Computed values

Formula, Space group, System, Theory, Remark, Result
Pt3Cu, Cmmm, "neutral Pt-on-Cu antisite, 32-atom cell, Cu-rich", HSE06, doubtful: it includes the strain energy of another functional's geometry, formation energy 1.2 eV
IrNi5, "P-62m, #189", -, PBEsol, -, density of states within about 0.2 eV of the Fermi level 1.596 states/eV per atom; spin polarisation near the Fermi level -53.58 %; shear modulus (Hill average) 92.77 GPa; Young's modulus (Hill average) 247.2 GPa; elastic constant C11 396.5 GPa; elastic constant C12 179.6 GPa
RuPt2NiAl4, "I4/mmm, #139", "Ni-site Co, 1 out of 4", r2SCAN, -, lattice constant a 5.774 Å; lattice constant c 6.445 Å; mean distance from the doped site to its 14 nearest neighbours 2.759 Å; change in volume per atom -0.272 %
LaYS2, "R-3m, #166", "(11-20) surface, t_film = 5.9 Å", r2SCAN, -, density of states within about 0.2 eV of the Fermi level 0.559 states/eV per atom
InSiTe3, "P-31m, #162", -, r²SCAN+rVV10, -, lattice constant a 7.085 Å; lattice constant c 7.217 Å
Ba2HfZrSn4O14, C2, -, r2SCAN, -, volume 16 Å³/atom
Ag8CuSn2, C2/m, -, r2SCAN, -, volume 18 Å³/atom
Cd5STe4, Cm, "Se substituting for Te (site 4 of 4), 1 in 12", r2SCAN, -, substitution energy -0.4 eV
Ge2Si3, C2/c, -, MACE-MPA-0 (machine-learned potential), -, volume 21 Å³/atom
Ti2WAl, P4/mmm, "Ni substituting for Al, 1 in 8", vdW-DF3-opt1, -, density of states within about 0.4 eV of the Fermi level 0.780 states/eV per atom
Ti2TaIr, "P4/mmm, #123", "(110) surface, t_film = 6.5 Å", HSE06, -, work function 4.6 eV
Al5P2Sb3, "I-4m2, #119", "neutral antisite Al on the Sb sublattice (site 2 of 2), relative to the pure elements, supercell of 50 atoms", r2SCAN, -, formation energy 2.8 eV
Li3TaNb2Co3Al3, Cc, -, PET-OMat-S (machine-learned potential), -, shear modulus (Hill average) 64.08 GPa; Young's modulus (Hill average) 163.6 GPa; Poisson's ratio (Hill average) 0.277; longitudinal speed of sound in a polycrystal 5.630 km/s; transverse speed of sound in a polycrystal 3.128 km/s; elastic Debye temperature 434.2 K
Rb6Ag3Cr3Se2Cl16, P1, close pair, r2SCAN, -, largest spin moment on one atom 2.904 μB
BaLaTe2, R-3m, "(10-10) surface, 8.0 Å film", MGGAC, -, density of states within about 0.2 eV of the Fermi level 0.914 states/eV per atom
Y3Rh2Ag, "P4/mmm, #123", -, r2SCAN, -, density of states within about 0.2 eV of the Fermi level 0.577 states/eV per atom